COS adsorbed on a bare TiSi2 (C54) (001) slab, molecularly adsorbed at 0.64 per nm² by r²SCAN+rVV10 (remark: partly dissociated, with a bond stretched by over 18%; the thin slab distorts; the surface is metastable, as it has a lower form) → largest C-O bond length change, adsorbed minus free molecule 0.156 Å
AlMe2(OiPr) adsorbed on bare Mo(110), molecularly adsorbed at 0.89 per nm² by r²SCAN+rVV10 (remark: at best metastable, as a reacted form is lower in r2SCAN+rVV10) → largest C-O bond length change, adsorbed minus free molecule 0.046 Å
Hf(MeCp)2Me(OMe) adsorbed on bare Cu2O(111), molecularly adsorbed at 0.81 per nm² by r²SCAN+rVV10 (remark: at best metastable, as a reacted form is lower in r2SCAN+rVV10) → largest C-O bond length change, adsorbed minus free molecule 0.037 Å